Calculated properties

Crystal & Symmetry & Case & Method & Remark & Result \\
\hline
Ba2La2CoTe2O12 & R-3 & neutral F interstitial, 38-atom cell, from the pure elements & DFT-HSE06 & doubtful: it includes the strain energy of another functional's geometry & E_form 0.98 eV \\
HfSnO4 & P-421m & neutral O vacancy (next to 1 Hf and 2 Sn), 24-atom cell & SG4 & - & calculated maximum gap around the Fermi energy 1.457 eV; calculated E_gap (HOMO-LUMO) 1.457 eV \\